Simulation summary

We ran HSE06 hybrid DFT on CsTe4Y [P4/nbm, #125] and found that its calculated E_g is 0.69 eV. We ran HSE06 hybrid DFT on Mo2Se3S [P3m1] and found that its calculated E_g is 1.22 eV. When C12H10N2O7S2Zn2 [P-1] is calculated with r2SCAN+rVV10, the calculated E_g is 2.36 eV. We ran HSE06 hybrid DFT on C6H18Cl2CoN18O4 [P1] and found that its calculated E_g is 4.14 eV. We ran HSE06 hybrid DFT on C2Ca-III [C2/m, #12] and found that its calculated E_g is 3.59 eV. When Ga2ScZr2 [P4/mbm, #127] is calculated with r2SCAN meta-GGA, the calculated E_g is 0.00 eV. When Br6CsHOs [P-1, #2] is calculated with r2SCAN+rVV10, the calculated E_g is 0.43 eV. We ran HSE06 hybrid DFT on AuBiO3 [Pbcm, #57] and found that its calculated E_g is 1.88 eV.